Calculated properties

Formula	Symmetry	System	Functional	Remark	Solute–vacancy binding energy (positive = attractive) [eV]
titanium aluminum carbide (Ti2AlC)	P63/mmc	vacancy-mediated migration of vanadium, initial configuration V on Al site plus V(Al), ground-state pair has V shifted to the Ti site	PBEsol on r2SCAN geometries	not checked against measurements; the host rearranges differently round the pair and the lone vacancy	0.49
RuSi (ruthenium monosilicide)	Pm-3m	vacancy-mediated migration of Be, substituting for Si, as a complex with a vacant Si site	RPBE on r2SCAN geometries	not checked against measurements; may not be converged with the cell's size	-0.22